| Crystal | Space group | Case | Theory | Remark | Result |
|---|---|---|---|---|---|
| (010) Mo1 Ta1 V1 surface | Imma | - | r2SCAN meta-GGA | - | surface energy per unit area 3.23 J m-2 |
| L12 Ni3Ge | - | - | r2SCAN+DMFT at 600 K with a fixed double counting, paramagnetic | - | PM-state E_gap (DMFT) 0.0 eV; maximum DMFT instantaneous local moment √⟨m_z²⟩ 0.99 Bohr magnetons; max. long-lived local moment m_z (DMFT, PM phase) 0.08 Bohr magnetons |
| V2Mo2C3 | C2/m | (201) surface | r2SCAN meta-GGA | - | workfunction 4.01 eV |
| HfTi3N4 | Cmmm | double counting: fixed, bands: pbesol, kelvin: 600 | PBEsol+DMFT at 600 K with a fixed double counting, paramagnetic | - | PM-state E_gap (DMFT) 0.0 eV; m*/m_band (DMFT) 1.21; γ per formula unit (DMFT) 9.5 mJ/(mol K²); max. long-lived local moment m_z (DMFT, PM phase) 0.14 Bohr magnetons; maximum DMFT instantaneous local moment √⟨m_z²⟩ 1.464 Bohr magnetons |
| Mn2 O8 V3 | P63 | u: 8.0, double counting: following, bands: pbesol, kelvin: 600 | PBEsol+DMFT at 600 K with U = 8 eV | - | magnetic-ion character at the poorer band edge in DMFT, set to 0 if gapless or if a wide band determines the gap 83 % |
| (0001) Al2 Ca1 Ge2 O8 surface | P-3 | - | r2SCAN meta-GGA | - | ionization energy 5.71 eV |
| AgCdAlTe3 | Cm | (51-2) surface | r2SCAN+rVV10 | - | surface energy per unit area 0.40 J m-2 |
| Ba1 In2 S2 Te2 | F222 | - | r2SCAN+rVV10 | - | atomic volume 33.3 Å³/atom |
| Co1 Ge1 Hf1 | Pnma | - | r2SCAN meta-GGA | - | formation energy from the elements -0.64 eV per atom |
| O7 Sr1 V3 | Pmmn | - | derived from the RPA on the spins' coupling (on r2SCAN+U's orbitals) | - | RPA stabilization energy of the lowest antiferro- or ferrimagnetic order over FM 9.1 meV per magnetic atom |
| Pr3Rh2Sn2 | Pbcm | (111) surface | r2SCAN meta-GGA | - | surface energy per unit area 1.03 J m-2 |
| Ag1 Ga1 Mg2 S4 | I-42m | - | G0W0 with the Wannier-Mott model (from r2SCAN) | with the binding by the Wannier-Mott model | lowest zero-momentum exciton energy E_X (G0W0/BSE) 3.69 eV |
| Ge1 Mg1 O6 Te1 | P-31c | - | HSE06 hybrid DFT | - | calculated electronic band gap 4.73 eV |
| Al1 Cr3 Mg2 S8 | R-3m | - | r2SCAN meta-GGA | - | total magnetic moment per atom 0.00 μ_B/atom |
| LaO(O2) | Cmcm | - | r2SCAN+rVV10 | - | formation energy from the elements -2.37 eV per atom |
| YPd4Au3 | Pmma | - | r2SCAN meta-GGA | - | modulus of rigidity 39 GPa; Young's modulus (Y) 107 GPa |
| As1 Cs1 O6 Te1 | Imma | - | r2SCAN meta-GGA | - | atomic volume 13.4 Å³/atom |
| (021) In1 Sn1 Zr1 surface | Cmcm | - | r2SCAN meta-GGA | - | surface energy per unit area 1.16 J m-2 |
| Ba2 Ge1 Rh1 | R3m | - | r2SCAN meta-GGA | - | K_0 19 GPa |
| Al1 As1 O4 | I-4 | - | diffusion Monte Carlo on cohesion (with LDA's fixed nodes, against r2SCAN) | - | DMC correction to E_coh 0.09 eV per atom |
| B1 Ni3 Y1 Zn1 | P6/mmm | - | r2SCAN meta-GGA | - | K_0 154 GPa |
| MgCu4In | F-43m | - | r2SCAN meta-GGA | - | formation energy from the elements -0.12 eV per atom |
| As2 K2 Si1 | Ibam | - | HSE06 hybrid DFT | - | calculated electronic band gap 1.70 eV |
| H6 K2 O6 Ti1 | R-3 | - | r2SCAN meta-GGA | - | atomic volume 9.8 Å³/atom |
| ordered PtSe0.25S0.75 | P-4m2 | - | r2SCAN meta-GGA | - | modulus of rigidity 32 GPa; Young's modulus (Y) 90 GPa |
| RbLiCdO2 | C2/m | - | HSE06 hybrid DFT | - | calculated smallest direct gap 2.68 eV |
| Ca1 O2 V1 | R-3m | transition: Néel | HSE06 fit to orders | - | HSE06 Weiss constant from a fit to ordered spin states -782 K |
| Os4 Ta1 Ti5 | P4/mmm | - | r2SCAN+DMFT at 600 K with a fixed double counting | - | magnetic-ion character at the poorer band edge in DMFT, set to 0 if gapless or if a wide band determines the gap 0.00 % |
| As2 Cd1 O6 | P-31m | - | r2SCAN meta-GGA | - | total magnetic moment per atom 0.00 μ_B/atom |
| Li6Ti2O7 | C2/c | - | G₀W₀@r2SCAN | - | calculated E_g,dir − E_g (G0W0, no excitonic effects) 0.04 eV |
| Mg6 O8 Ti1 | Fm-3m | - | r2SCAN+rVV10 | - | modulus of rigidity 112 GPa; Young's modulus (Y) 268 GPa |
| Ge5 Ti6 | Ibam | - | DFT-LDA | - | K_0 151 GPa |